| Crystal | Space group | System | Method | Remark | Result |
|---|---|---|---|---|---|
| TiTaWRu | P4mm | (110)-oriented surface, film 4.4 angstroms in thickness | r²SCAN+rVV10 | - | surface energy 3.18 J/m2 |
| TiCl3 | C2/c | neutral vacancy on the Cl sublattice (VCl) (site 3 of 3), 32 atoms per supercell | r²SCAN+D3(BJ)-ATM | - | net spin moment of the cell 9 μB; largest spin moment on one atom 1.186 μB |
| BaPd2Sb2 | P4/nmm | - | PBEsol | - | volume 23.7 Å³/atom |
| LaCoC | P42/mmc | Gd substituting for La, 1 in 8 | r²SCAN | - | spin polarisation near the Fermi level -35.01 %; largest spin moment on one atom 6.973 μB |
| Tl3Cd2I7 | Pbam | (010)-oriented surface, film 7.4 angstroms in thickness | LDA | - | ionization energy 5.76 eV |
| Mg5PbGe6O18 | C2/c | far pair | PET-OMat-S (machine-learned potential) | - | interaction energy of the pair (negative for attraction) -0.359 eV |
| HfTa2V3C6 | P4mm | neutral vacancy on the vanadium sublattice (v_V) (site 1 of 3), 48 atoms per supercell | r²SCAN | - | mean outward shift of the defect site's first shell of neighbours 0.057 Å; largest shift of a host atom 0.182 Å |
| CaRhAsF | P4/nmm | (100)-oriented surface, film 10.0 angstroms in thickness | HISS | doubtful: it includes the strain energy of another functional's geometry | surface energy 0.72 J/m2 |
| PtAg3 | Pm-3m | Ni-for-Pt substitution (NiPt), 1-in-8 replacement | r²SCAN | - | lattice constant a 4.042 Å; mean distance from the doped site to its 12 nearest neighbours 2.824 Å; change in volume per atom -0.717 % |
| TiMnIrZn | F-43m | (110) surface, 6.3 Å film | LDA | doubtful: it includes the strain energy of another functional's geometry | surface energy 2.27 J/m2 |
| Sr2CaGa2P4 | P1 | - | LDA | doubtful: it includes the strain energy of another functional's geometry | energy of formation -0.91 eV/atom |
| HgZn2Te3 | Cc | (010)-oriented surface, film 19.8 angstroms in thickness | r²SCAN+SOC | doubtful: it includes the strain energy of another functional's geometry | surface energy 0.24 J/m2 |